Computed values

formula; space group; system; method; remark; result
monoclinic CdKClBr2; P2_1/m; on the lattice of RbCdClBr2; PBEsol; -; "minimum optical phonon frequency ω_min at the Γ point (imaginary modes negative) 38.63 1/cm; mean clamped-ion dielectric constant 3.281; zero-frequency electronic refractive index (directional average) 1.811"
orthorhombic SnCuAuZr; Pmmm; -; HSEsol+SOC; -; "D(E) averaged from about 0.2 eV below to about 0.2 eV above EF 0.359 states/eV per atom; average electron speed at the Fermi level 5.998 10⁵ m/s"
rhombohedral NiCd; R-3m; -; r2SCAN; -; "ρ_calc 9.367 g cm⁻³; mean distance to the closest neighbouring atom 2.638 Å; length of lattice vector a 4.989 Å; c-axis lattice parameter 12.67 Å; average first-shell bond length around the Cd site 2.927 Å"
tetragonal Mg2Ba2As2O; I4/mmm; -; MACE-MPA-0 (machine-learned potential); -; "elastic stiffness coefficient c44 20.30 GPa; Poisson's ratio (Hill) 0.199; longitudinal wave velocity of the polycrystalline aggregate 3.767 km s⁻¹; transverse acoustic velocity vT in polycrystalline form 2.308 km s⁻¹; Debye temperature from elastic constants 263.4 K"
K2NaIrH6; Fm-3m; +0.8% biaxial strain in the (110) plane; HSE06; -; theoretical E_gap 3.85 eV
AgGaSnO4; I-4; -; HSE06; -; mean atomic volume 16.6 Å³/atom
Rb4AuICl2; P2/m; -; PBEsol; -; static dielectric constant ε0 5.9
hexagonal PdZrP; P-62m; -; PET-OMat-S (machine-learned potential); -; minimum optical phonon frequency ω_min at the Γ point (imaginary modes negative) 101.6 1/cm
orthorhombic In3BP3Sb; Amm2; -; HSE06; -; mean atomic volume 23.6 Å³/atom
monoclinic Ga2AlAg3O6; C2/m; -; r2SCAN; -; mean atomic volume 11.6 Å³/atom
monoclinic NbOBr2; C2; -; HSE06+D3(BJ); -; mean atomic volume 22.0 Å³/atom
orthorhombic Al3CuLa; Fmm2; -; MACE-MPA-0 (machine-learned potential); -; highest Γ-point phonon frequency of the simulation cell 320.3 1/cm
orthorhombic TiW3C4; Cmmm; -; PBEsol; -; mean atomic volume 10.1 Å³/atom
orthorhombic Sc3SeTe2; Immm; -; PBEsol; -; "D(E) averaged from about 0.2 eV below to about 0.2 eV above EF 0.641 states/eV per atom; G_Hill 34.56 GPa; polycrystalline Young's modulus (Hill) 89.64 GPa; Poisson's ratio (Hill) 0.297; longitudinal wave velocity of the polycrystalline aggregate 4.593 km s⁻¹; transverse acoustic velocity vT in polycrystalline form 2.468 km s⁻¹"
GaAl4As2N3; C2; on the lattice of GaAl4P2N3; r2SCAN; -; theoretical minimum direct band gap 1.818 eV
tetragonal MnRb2Cl5Br; I4mm; -; GW (G₀W₀@HSE06); -; theoretical E_gap 3.15 eV
hexagonal NiIrTa; P6_3/mmc; -; PET-OMat-S (machine-learned potential); -; minimum optical phonon frequency ω_min at the Γ point (imaginary modes negative) 66.64 1/cm
orthorhombic Mg2BaO3; Immm; +1.6% biaxial strain in the (100) plane; PET-OMat-S (machine-learned potential); -; "strain energy per atom 3.321 meV per atom; avg. in-plane stress (+ = tension) 2.364 GPa"
hexagonal VSe; P6_3/mmc; +2% uniaxial strain along [0001]; r2SCAN; not the ground state; "largest local spin magnetic moment μ_spin 2.727 μ_B; strain energy per atom 2.451 meV per atom; uniaxial normal stress (compression negative) 2.172 GPa"
AgAlO2; P63/mmc; -1% biaxial strain in the (0001) plane; HSE06; -; theoretical minimum direct band gap 4.101 eV
tetragonal GaIr2Zr; I4/mmm; on the lattice of TiIr2Ga; PBEsol; -; minimum optical phonon frequency ω_min at the Γ point (imaginary modes negative) 152.2 1/cm
orthorhombic SnIn2TeO8; Cmmm; at 6 GPa; r2SCANh; -; theoretical E_gap 2.67 eV
trigonal Mg4GeSiO8; P3m1; -; LDA; -; mean atomic volume 10.5 Å³/atom
Fe2InB2; Cmmm; on the lattice of Fe2AlB2; r2SCAN+SOC; -; magnetization M 0.58 μ_B/atom
NiSnSb; F-43m; -; N12; without LO-TO splitting; highest-frequency Γ mode without LO–TO splitting 144 1/cm
L12 Rh3Ti; -; -; GAM; -; formation energy from the elements -0.55 eV per atom
trigonal GeSn2; P3m1; +4.5% uniaxial strain along [0001]; vdW-DF-cx; -; D(E) averaged from about 0.4 eV below to about 0.4 eV above EF 0.178 states/eV per atom
trigonal SnKAs; P3m1; -; r2SCAN; -; CBM effective mass 0.11 m₀
tetragonal PbAlMn; I4mm; -; HISS; doubtful: it relaxed to a cell whose proportions differ from the given one's by over 8%; "D(E) averaged from about 0.2 eV below to about 0.2 eV above EF 0.358 states/eV per atom; spin polarisation near the Fermi level 4.04 %; largest local spin magnetic moment μ_spin 4.438 μ_B"
trigonal Al3InSbAs3; P3m1; -3% biaxial strain in the (10-10) plane; PET-OMat-S (machine-learned potential); -; "strain energy per atom 17.41 meV per atom; avg. in-plane stress (+ = tension) -3.533 GPa"
Heusler SnCo2Hf; -; -; PBEsol; -; minimum optical phonon frequency ω_min at the Γ point (imaginary modes negative) 169.5 1/cm
tetragonal In6TiHfSc4; I4/mmm; +1.5% biaxial strain in the (001) plane; HSE06; -; "D(E) averaged from about 0.4 eV below to about 0.4 eV above EF 0.414 states/eV per atom; spin polarisation near the Fermi level 41.86 %; largest local spin magnetic moment μ_spin 1.336 μ_B"